First-principles data

Q: What does ωB97M-V//ωB97X-D3(BJ) give for gaseous Ta(NEtMe) (name: (ethylmethylamido)tantalum) (remark: not checked against measurements)?
A: The EA_vert is 0.08 eV, the electron affinity (adiabatic) is 0.17 eV and the vertical photodetachment energy of the anion is 0.24 eV.

Task: estimate the CCSD(T)//ωB97X-D3(BJ) result for gaseous CoClBr2 (name: dibromochlorocobalt) (remark: not checked against measurements; not a one-electron transition, so may not be a spectrum's first strong band).
Answer: EA_vert 4.13 eV and vertical photodetachment energy of the anion 4.83 eV

Q: What does CCSD(T)//ωB97X-D3(BJ) give for gaseous ReI2 (name: rhenium diiodide) (remark: not checked against measurements; probably a little low, as the bonds to iodine come out too short)?
A: The EA_vert is 2.33 eV and the vertical photodetachment energy of the anion is 2.34 eV.

Q: What does ωB97M-V//ωB97X-D3(BJ) give for gaseous NiCp(OH) (name: (cyclopentadienyl)(hydroxo)nickel) (remark: not checked against measurements; the double hybrid and the other functionals disagree)?
A: The EA_vert is 0.66 eV, the electron affinity (adiabatic) is 1.06 eV and the vertical photodetachment energy of the anion is 1.71 eV.